Simulation summary

Within DFT (r2SCAN), VPd3 (Pm-3m) (+2.25% uniaxial strain along [111]) (remark: not the ground state) is found to have a mean carrier speed at the Fermi energy of 2.929 10⁵ m/s and a maximum atom-resolved spin moment of 1.749 Bohr magnetons.